Simulation summary

r²SCAN+rVV10 gives Tl2CeBiSe4 (P2/m) a mean Bader charge (Tl) of 0.56 e, a mean Bader charge (Ce) of 1.78 e, a mean Bader charge (Bi) of 1.16 e and a mean Bader charge (Se) of -1.01 e. DFT (r2SCAN) predicts that NiCo3Cr8S16 (Pmm2) has a mean Bader charge (Ni) of 0.82 e, a mean Bader charge (Co) of 0.95 e, a mean Bader charge (Cr) of 1.41 e and a mean Bader charge (S) of -0.94 e. r²SCAN+rVV10 predicts that Cs2NbI2Br4 (I4/mmm) has a mean Bader charge (Cs) of 0.85 e, a mean Bader charge (Nb) of 1.88 e, a mean Bader charge (I) of -0.55 e and a mean Bader charge (Br) of -0.62 e. DFT (r2SCAN) gives Mn2CoPt9 (P4/mmm) a mean Bader charge (Mn) of 1.13 e, a mean Bader charge (Co) of 0.80 e and a mean Bader charge (Pt) of -0.34 e.